WIrB4 (P-6m2, no. 187), (10-10) face | RPBE | adsorption energy of H by RPBE: -1.04 eV | adsorption energy of O by RPBE: -1.01 eV | adsorption energy of H less that of O by RPBE: -0.03 eV
Mg3ZrZn4 (P4/mmm, no. 123) | r2SCAN meta-GGA | density: 5.09 g/cm³ | energy above competing phases: 46 meV/atom | cohesive energy: 2.26 eV/atom | states at Fermi level: 0.31 per eV per atom
CuNi9O10 (P-1, no. 2), (2-21) face | r2SCAN meta-GGA | surface energy: 1.07 J/m²
perovskite-type Sc3InB | r2SCAN meta-GGA | shear modulus: 61 GPa | Young's modulus: 147 GPa
Dy4Ni3Ge (Pmm2, no. 25) | r2SCAN+rVV10 | bulk modulus: 85 GPa
LaCo4B (P6/mmm, no. 191), (11-21) face | r2SCAN meta-GGA | surface energy: 1.79 J/m²
ScZrOs2 (Fm-3m, no. 225) | r2SCAN meta-GGA | density: 12.67 g/cm³ | energy above competing phases: 6 meV/atom | cohesive energy: 7.00 eV/atom | states at Fermi level: 0.49 per eV per atom
RuAl6 (Cmcm, no. 63) | r2SCAN, from the Fermi surface | mean plasma frequency: 3.30 eV